orthorhombic FePtRhV in Pmmm, No. 47, -0.5% uniaxial strain along [001]
functional: PBEsol+DMFT
maximum dynamically screened moment of a d shell in the paramagnetic state: 1.651 μ_B
largest instantaneous d-shell magnetic moment: 2.351 μ_B
m*/m_band: 2.678

chalcopyrite As₂CdSn, -0.5% biaxial strain in the (100) plane
functional: PBEsol
strain energy per atom: 0.296 meV atom⁻¹
mean biaxial stress (tension positive): -0.340 GPa

monoclinic SSc₄Se₃Te₂ in C2, No. 5, +2% biaxial strain in the (010) plane
functional: PBEsol
remark: doubtful
static dielectric constant ε_0: 25.2

monoclinic PtS₂SeSn in C2/m, No. 12, -0.75% biaxial strain in the (010) plane
functional: r2SCAN+rVV10
atomic volume: 24.3 Å3/atom

trigonal C₃SiTa₈ in P3̄m1, No. 164
functional: r2SCAN
theoretical density: 14.16 g/cm³
mean nearest-neighbor separation: 2.238 Å
lattice constant a: 6.393 Å
lattice constant c: 5.010 Å
average distance d_avg from C to the 6 nearest atoms: 2.228 Å
average distance d_avg from Si to the 6 nearest atoms: 2.367 Å

Mg2In2IBr3Cl2 in Fmmm
functional: BEEF-vdW
remark: doubtful: the cell and its end members may not have kept one structure
mixing enthalpy with respect to P4/mmm MgInBr₂Cl and P4/mmm MgInI₂Cl: 6.428 meV atom⁻¹

Ag2In5Al in I4/mmm
functional: r2SCAN+SOC
ΔH_f: 0.11 eV/atom

orthorhombic AsNi₆Sb in Cmmm, No. 65
functional: PBEsol
θ_D from elastic constants: 310.3 K

cubic IrSiTa in F4̄3m, No. 216, -0.75% biaxial strain in the (001) plane
functional: PBEsol
remark: without LO-TO splitting
highest phonon wavenumber at q = 0 (without LO–TO splitting): 296 cm-1

CsNa2Au3Bi2 in R-3m
functional: r2SCAN
theoretical density: 8.004 g/cm³
mean nearest-neighbor separation: 3.030 Å
lattice constant a: 5.867 Å
average distance from the Na site to its 14 nearest neighbors: 3.620 Å

hexagonal Ga₂PTi₃Zr₃ in P6̄2m, No. 189
functional: PET-OMat-S (machine-learned potential)
remark: without LO-TO splitting
highest phonon wavenumber at q = 0 (without LO–TO splitting): 390 cm-1

hexagonal Co₃Ge₂Sn in P6/mmm, No. 191
functional: r2SCAN
ΔH_f: -0.08 eV/atom